Calculated properties

Calculations on V2Ni2PtPd (Pmm2) with OFR2 yield a near-Fermi-level density of states (DOS, window half-width ≈ 0.2 eV) of 0.826 states/eV per atom.
With PBEsol+D3, we obtain for CaCuP (P63/mmc) a near-Fermi-level density of states (DOS, window half-width ≈ 0.2 eV) of 0.150 states/eV per atom.
With HSE06 hybrid DFT, we obtain for RuPt (P4/mmm, no. 123) a near-Fermi-level density of states (DOS, window half-width ≈ 0.2 eV) of 1.069 states/eV per atom and a Fermi-surface average of vF of 5.638 10⁵ m/s.
Calculations on LaTiCu2Ga (I-4m2) (on the lattice of LaTiIr2Ga) with MS-PBEl yield a near-Fermi-level density of states (DOS, window half-width ≈ 0.2 eV) of 0.862 states/eV per atom.
With HSE06 hybrid DFT, we obtain for RuAgCu2 (Pmm2, no. 25) a near-Fermi-level density of states (DOS, window half-width ≈ 0.2 eV) of 0.293 states/eV per atom and a Fermi-surface average of vF of 6.933 10⁵ m/s.
Calculations on NiPtAl2 (P4/mmm, no. 123) (uniaxial strain ∥ [001]: -1.6%) with r2SCAN meta-GGA yield a near-Fermi-level density of states (DOS, window half-width ≈ 0.2 eV) of 0.389 states/eV per atom, a Fermi-surface average of vF of 7.073 10⁵ m/s, an E_strain of 0.904 meV/atom and a σ_uniaxial (tensile > 0) of -0.770 GPa.
With GGA-PBEsol, we obtain for V2Pt3 (I4/mmm) a near-Fermi-level density of states (DOS, window half-width ≈ 0.2 eV) of 0.692 states/eV per atom, a VRH shear modulus G of 135.3 GPa, a VRH Young's modulus of 347.4 GPa, an elastic stiffness c11 of 545.0 GPa, an elastic stiffness c12 of 97.92 GPa and an elastic stiffness c13 of 171.7 GPa.
Calculations on Nb4Pt (Fmmm) with GGA-PBEsol yield a near-Fermi-level density of states (DOS, window half-width ≈ 0.2 eV) of 1.018 states/eV per atom, a VRH shear modulus G of 58.80 GPa, a VRH Young's modulus of 160.9 GPa, a Voigt-Reuss-Hill Poisson ratio ν_VRH of 0.368, a longitudinal sound velocity vl (polycrystalline) of 5.033 km s⁻¹ and a shear sound speed (polycrystalline) of 2.301 km s⁻¹.